We ran r2SCAN+rVV10 on a (101) slab of monoclinic MnSb<sub>2</sub>S<sub>4</sub> and found that its surface energy is 0.37 J/m2.